| compound | system | method | remark | quadrupole coupling C_Q of ¹⁷O [MHz] | field-gradient asymmetry η |
|---|---|---|---|---|---|
| a-InGaZnO4 | O atom (bonded to 1 In, 1 Ga and 1 Zn; to 2 In, 1 Ga and 1 Zn without the defect; 3.82 Å from the defect) at an O vacancy holding two H (charge 0; as two H on metals; the missing O was bonded to 1 In, 1 Ga and 1 Zn; nearest metals Ga at 1.8 Å, Zn at 2.2 Å, In at 2.3 Å, Zn at 2.8 Å and Ga at 3.6 Å) | r2SCAN | such values missed their lab check; a learned potential made the glass; includes a lasting rearrangement of the glass | -2.50 | 0.28 |